{"formula": "RhCu₂", "sg": "I4/mmm, #139", "xc": "vdW-DF2", "heat of formation [eV per atom]": 0.05}